| Compound | Case | Method | Length of the new W-H bond in the product [Å] |
|---|---|---|---|
| SiO$_2$(101) (α-cristobalite, 4.9 single silanols/nm²) | reaction O-W(NtBu)2(NMe2)* + H2 → O-WH(NtBu)2* + HNMe2 (co-reactant's ligand exchange; following O-H* + W(NtBu)2(NMe2)2 → O-W(NtBu)2(NMe2)* + HNMe2; the grafted W is bonded to one O of the surface), calculated in a cell of 1.63 square nanometers | r2SCAN+rVV10 | 1.70 |